Formula & Space group & Case & Method & Remark & E_form [eV/atom] \\
\hline
ScSnSe₂I & I4̄m2, no. 119 & - & RPBE+SOC & - & -0.85 \\
Ti₃CoPd₂Ge₃ & Amm2, no. 38 & - & AM05 & doubtful: it includes the strain energy of another functional's geometry & -0.70 \\
Al₃Si₆N₁₁ & P4bm, no. 100 & - & DFT (PBEsol) & - & -0.88 \\
WMoS₂Se₂ & P3m1, no. 156 & - & DFT-LDA & doubtful: it includes the strain energy of another functional's geometry & -0.85 \\
InYAlN₃ & P2₁, no. 4 & - & PET-OMat-S+D3(BJ) (machine-learned potential) & - & -1.07 \\
Au4PbP10 & R3m & - & WC & doubtful: it includes the strain energy of another functional's geometry & -0.11 \\
LiMgAs & P4/nmm, no. 129 & - & PET-OMat-S (machine-learned potential) & - & -0.68 \\
Zr₃Ti₂N₅ & C2/m, no. 12 & - & revPBE & doubtful: it includes the strain energy of another functional's geometry & -1.75 \\
CdZrO₂Se & P4/mmm, no. 123 & - & DFT (PBE) & doubtful: it includes the strain energy of another functional's geometry & -1.79 \\
Ag₃Cu₂NiAl₂ & Amm2, no. 38 & - & DFT (PBEsol) & - & -0.10 \\
IrRhCo₂ & R3̄m, no. 166 & - & SevenNet-0 (machine-learned potential) & - & 0.06 \\
CSi₅ & P3m1, no. 156 & - & rSCAN & doubtful: it includes the strain energy of another functional's geometry & 0.28 \\
WReSe2Te2 & P-6m2 & - & rev-vdW-DF2 & - & -0.06 \\
Au2Se3 & Fdd2 & - & DFT (PBE) & - & -0.01 \\
Ca₂RuNbO₆ & P4/mmm, no. 123 & - & MACE-MPA-0 (machine-learned potential) & - & -2.39 \\
HfPtS₄ & P2/m, no. 10 & - & rev-vdW-DF2 & - & -1.09 \\
Cu₄Co₃Ni & P4/mmm, no. 123 & - & DFT (PBE) & - & 0.15 \\
CaMgF₄ & P4/mmm, no. 123 & - & DFT (PBE) & - & -3.77 \\
Nb₃AsP₂ & Cm, no. 8 & Cm chemical order, 42% hetero-pairs & DFT (PBE) & doubtful: it includes the strain energy of another functional's geometry & -0.90 \\
CsNiCl₃ (cesium nickel chloride) & P6₃/mmc, no. 194 & - & DFT (PBEsol) & - & -1.26 \\
MoWS₄ & - & 2D slab & DFT-LDA & - & -1.03 \\
TiNiGeSi & Pmn2₁, no. 31 & - & PET-OMat-S (machine-learned potential) & - & -0.40 \\
Mn₂₁B₆Sn₂ & Fm3̄m, no. 225 & - & DFT (PBE) & - & -0.14 \\
TiPtSi & Pnma, no. 62 & - & PET-OMAD-S (machine-learned potential) & - & -1.07 \\